{"compound": "OH-terminated amorphous HfO2 (6.7 OH nm⁻²)", "system": "surface Hf atom (bonded to 7 O, and to Cl of the adsorbate; 3.3 Å below the adsorbate-free surface's top heavy atom) beside intact adsorbed SiMe2Cl2, surface coverage 0.84 nm⁻²", "method": "r2SCAN ΔSCF on r2SCAN+rVV10 geometries", "remark": "its lab check passed, but had no case like this; one small patch, and a learned potential made the glass; its calibration, in a metal, may not carry over; at best metastable, as a reacted form is lower; a bond of the surface opens; less sure for a transition metal in a compound", "BE(Hf 4f7/2) relative to E_vac of the surface prior to adsorption (single-line experimental calibration) [eV]": 20.95}